ScSbO4 (space group I-4) by revPBE+D3(BJ)-ATM → isotropic shear modulus μ (Hill approximation) 4.42 GPa, VRH-averaged elastic modulus E 11.27 GPa, C11 18.20 GPa, C12 -2.26 GPa, C13 6.83 GPa
scandium gallium nitride (Sc4GaN5) (space group I4/mmm), in the Sc4InN5 lattice by PBE (remark: doubtful: the gap is so narrow that the bands may be inverted) → hole effective mass mh* harmonically averaged over directions 0.355 m_0